{"formula": "an O vacancy with added N near the interface of amorphous SiO2 on amorphous InGaZnO4", "case": "1.6 Å into the amorphous SiO2 from interface 1", "xc": "HISS", "remark": "one site in one model; not checked against measurements", "energy required to remove the N atom to a free neutral atom at fixed defect charge 0 [eV]": 5.62, "Eb(N) at EF = EV of a-InGaZnO4 (vs. free N atom, Eb > 0 means bound) [eV]": -0.61, "energy gain on capture of a free N atom (positive if bound), Fermi level at the centre of the a-InGaZnO4 gap [eV]": 1.60, "energy released on binding a free N atom, with the Fermi level at the conduction-band minimum of amorphous InGaZnO4 [eV]": 6.23}
{"formula": "V_O–N complex near the a-Al2O3/a-InGaZnO4 interface", "case": "5.1 Å deep in a-Al2O3, measured from interface 1", "xc": "HSE06 hybrid DFT", "remark": "one site in one model; not checked against measurements", "energy required to remove the N atom to a free neutral atom at fixed defect charge +1 [eV]": 4.33, "energy required to remove the N atom to a free neutral atom at fixed defect charge 0 [eV]": 6.04}